DFT results

- surface reaction Al(C2H5)Br* → Al(C2H5)* + Br* on the Al-terminated γ-TiAl(110) surface: rev-vdW-DF2 stretched Al-Br bond length in the TS geometry (bond breaking) 3.34 Å, absolute value of the transition-state imaginary frequency, frozen slab 29 1/cm, net atomic Bader charges summed over the adsorbate in the transition state -0.80 e, zero-point energy correction to the forward activation energy 0.00 eV